Within HSE06, MgGa2HfO6 in R3 is found to have a m_e* of 0.38 mₑ.
BaAl2HfO6 in R32 was studied in LDA, where its m_e* equals 0.53 mₑ.
Within r2SCAN+rVV10+SOC, ordered AlTeCl0.5Br0.5 in Cm is found to have a m_e* of 0.35 mₑ.
Within HSE06, SrPb2SnTe3S in Pm (+2% uniaxial strain along [100]) is found to have a m_e* of 0.34 mₑ.
Within r2SCAN, Ca2Cu2ZnO2S2 in I4/mmm (-3% biaxial strain in the (100) plane) is found to have a m_e* of 0.28 mₑ.
ordered In0.4Al0.6N in C2/m (+2% biaxial strain in the (001) plane) was studied in PBEsol, where its m_e* equals 0.31 mₑ.
KMgBiI6 in P312 (+1% biaxial strain in the (0001) plane) was studied in r2SCAN, where its m_e* equals 1.08 mₑ.
Within LDA, ordered Ge0.25Sn0.75O2 in P2/m is found to have a m_e* of 0.18 mₑ.
Within r2SCAN, ordered Zr0.5Ti0.5O2 in P2/c (-1% biaxial strain in the (010) plane) is found to have a m_e* of 2.14 mₑ.
Within rMS-RPBEl, Cs3AlF6 in I4/m is found to have a m_e* of 0.46 mₑ.
ScBiO4 in Cmmm was studied in GLLB-SC, where its m_e* equals 0.33 mₑ.
Within r2SCAN+D4, K3Na2AuO2Te in P-4m2 (+2% biaxial strain in the (001) plane) is found to have a m_e* of 1.02 mₑ.
Within r2SCAN, CuNiSbS3 in P212121 (+1% biaxial strain in the (001) plane) is found to have a m_e* of 0.57 mₑ.
C9H6CrO3 in P21/m (at 2 GPa) was studied in r2SCAN+D3(BJ), where its m_e* equals 2.22 mₑ.
C18H12N4 in P-1 was studied in SCC-DFTB+LJ (tight binding) (remark: doubtful), where its m_e* equals 6.25 mₑ.
Within HSE06+D3, C10H6Al2F4N4 in C2/m is found to have a m_e* of 2.81 mₑ.
Within mBJ, K2HgSiTe4 in I-42m is found to have a m_e* of 0.40 mₑ.
Within PBEsol, SrMg2Sb2O8 in P-3 is found to have a m_e* of 0.46 mₑ.
Within r2SCAN, MgSbS2I in C2/m (remark: doubtful) is found to have a m_e* of 0.42 mₑ.
Within PBEsol, C12H8AuN5O3 in C2 (remark: doubtful) is found to have a m_e* of 6.27 mₑ.
Within rSCAN, LiNbRhTl in F-43m is found to have a m_e* of 0.35 mₑ.
Pb3CdS4 in Amm2 was studied in HSE06, where its m_e* equals 0.18 mₑ.
C4H16B5NO11 in P1 (-1.5% biaxial strain in the (001) plane) was studied in HSE12, where its m_e* equals 0.72 mₑ.
La3NbO7 in Pnma (-1.2% biaxial strain in the (100) plane) was studied in r2SCAN+SOC (remark: doubtful), where its m_e* equals 1.63 mₑ.
Within rVV10, C2H12Ga2N2 in P21/c (at 1 GPa) is found to have a m_e* of 1.22 mₑ.
CaNiO2 in P4/mmm was studied in PBEsol, where its m_e* equals 0.93 mₑ.
ordered Hf0.25Ti0.75O2 in Immm (-0.8% uniaxial strain along [100]) was studied in r2SCAN (remark: doubtful), where its m_e* equals 1.09 mₑ.
Within r2SCAN+D3(BJ), C9H5N in P-1 (at 1 GPa) (remark: doubtful) is found to have a m_e* of 2.38 mₑ.
C18H10Cl2O2Se2 in P21/c was studied in r2SCAN+D3(BJ), where its m_e* equals 2.06 mₑ.
Within r2SCAN+D3(BJ), C10H14O4Pt in P-1 (remark: doubtful) is found to have a m_e* of 2.68 mₑ.
Within TASK, Au2HgSiSTe3 in Cm is found to have a m_e* of 0.26 mₑ.
Within LDA, Rb2PbF2I4 in I4/mmm (on the lattice of Cs2PbF2I4) is found to have a m_e* of 0.45 mₑ.